First-principles data

Cd3Hg2Se4Te [#160] / Stillinger-Weber (force field) / average volume per atom: 29.0 Å3/atom
CsRbAgBi [#11] / HSE06 hybrid DFT / calculated direct gap E_g,dir: 1.274 eV / hole effective mass m_h* harmonically averaged over directions: 2.150 m_0